Simulation summary

Crystal & Symmetry & Method & Result \\
\hline
TlHgY & #164 & r2SCAN & imaginary dielectric function ε2 (interband only) at 3 eV 17; imaginary dielectric function ε2 (interband only) at 5 eV 5.5 \\
CaNb3S6 & P6322 & r2SCAN & DOS at EF 0.38 per eV per atom \\
Al4Ag4Ba3 & #217 & r2SCAN & average Bader volume of Ba 29.2 Å3; average Bader volume of Ag 33.0 Å3; average Bader volume of Al 17.0 Å3 \\
TcFrF8 & #129 & r2SCAN with spin–orbit coupling & valence-band spin-splitting energy 0.00 meV; valence-band spin-splitting coefficient α 0.00 eV Å; spin splitting of the conduction band 0.00 meV; spin-splitting coefficient α for conduction electrons 0.00 eV Å \\
Fe3Cr3SiAs2 & #189 & r2SCAN & number of electrons in occupied 4s states per As atom 1.5; As 4s-band center vs. EF (occupied states) -12.52 eV; number of electrons in occupied 4p states per As atom 3.9; As 4p-band center vs. EF (occupied states) -4.73 eV \\
Bi3GaHf2 & #115 & r2SCAN & spectral position of the reflectivity minimum 620 nm; reflectance at the dip minimum 48 % \\
Na2MnNpCl8 & P2/m & r2SCAN+U+rVV10 & ΔHf -1.96 eV per atom \\
Sr2Pd5As3 & Ibam & r2SCAN & average partial charge on strontium by Bader partitioning 1.44 e; average partial charge on palladium by Bader partitioning -0.40 e; average partial charge on arsenic by Bader partitioning -0.30 e \\
VTe3 & #63 & r2SCAN+rVV10 & G 27.0 GPa; Young's modulus (Y) 66.1 GPa; Poisson's ratio σ 0.22; volumetric mass density 7.14 g cm⁻³; bulk modulus 31.2 GPa; elastic anisotropy (universal index) 3.0 \\
Bi2PdCa2 & #12 & r2SCAN+rVV10 & imaginary dielectric function ε2 (interband only) at 3 eV 12; imaginary dielectric function ε2 (interband only) at 5 eV 6.3 \\
Ga8Pt2Ni3 & #65 & r2SCAN & optical reflectivity R at 450 nm 48 %; optical reflectivity R at 550 nm 51 %; optical reflectivity R at 633 nm 59 %; optical reflectivity R at 650 nm 62 % \\
TlAuI2Cl2 & C2/c & r2SCAN+rVV10 & energy above the convex hull 21 meV per atom; atomisation energy per atom 2.49 eV per atom; volumetric mass density 6.22 g cm⁻³; E_form (SOC) -0.516 eV per atom \\
Pb4Ga4GeS12 & P-421c & r2SCAN & conduction-band density-of-states effective mass 2.2 m_e; effective density of states for electrons at T = 300 K 8.2e+19 per cm³; gap to the next-higher conduction band 0.00 eV; hole effective mass 7.8 m_e; density-of-states mass md* for holes 7.3 m_e; effective DOS Nv (T = 300 K) 5e+20 per cm³ \\
HfPdLi4O6 & #5 & r2SCAN & computed smallest direct band-gap energy Eg,dir 2.31 eV; computed electronic band gap Eg with SOC included 2.20 eV \\
SnAuPr & #186 & r2SCAN & Pr 5d PDOS at EF (states/eV/Pr atom) 0.30; Au 5d PDOS at EF (states/eV/Au atom) 0.031; Sn 5s PDOS at EF (states/eV/Sn atom) 0.004; Sn 5p PDOS at EF (states/eV/Sn atom) 0.079 \\
Cu5CoY6 & #71 & r2SCAN & Y 4d PDOS at EF (states/eV/Y atom) 0.71; Co 3d PDOS at EF (states/eV/Co atom) 0.40; Cu 3d PDOS at EF (states/eV/Cu atom) 0.11 \\
ordered Cu3Ga0.75Al0.25 & #123 & r2SCAN & average interband ε₂ between 800 and 2500 nm 9.7 \\
Mn2CaGe2 & #139 & r2SCAN & computed energy band gap 0.00 eV \\
CsAgYBr5 & C2/c & r2SCAN+rVV10 & energy above the convex hull 56 meV per atom; atomisation energy per atom 3.64 eV per atom; volumetric mass density 4.22 g cm⁻³ \\
ZrV3S6 & P6322 & r2SCAN & magnetic moment per atom 0.10 μB/atom \\
GaAu2Y & #194 & r2SCAN & optical reflectivity R at 450 nm 43 %; optical reflectivity R at 550 nm 43 %; optical reflectivity R at 633 nm 48 %; optical reflectivity R at 650 nm 50 % \\
Ra2UO10P2 & #12 & HSE06 & computed energy band gap 4.22 eV \\
FeZnCa2Si4O12 & #5 & r2SCAN+U & elastic stiffness C11 210 GPa; elastic stiffness C12 84.2 GPa; elastic stiffness C13 68.7 GPa; elastic stiffness C22 173 GPa; elastic stiffness C23 73.5 GPa; elastic stiffness C33 267 GPa \\
Ga8Fe4Ca & #139 & r2SCAN & DOS at EF 0.47 per eV per atom \\